DFT results

At the DFT-r2SCAN level, Y₆PdAu₅ (Cmmm, No. 65) shows an interband ε2 (0.5 eV) of 56, an interband ε2 (0.75 eV) of 39, an interband ε2 (1 eV) of 24, an interband ε2 (1.25 eV) of 10, an interband ε2 (1.5 eV) of 5.1 and an interband ε2 (2 eV) of 4.7.